DFT results

Task: estimate the r2SCAN result for Ru3Ir2Ni2 (R-3m).
Answer: formation enthalpy 0.12 eV atom⁻¹

Task: estimate the PBEsol result for Ba3S (No. 67).
Answer: formation enthalpy -0.87 eV atom⁻¹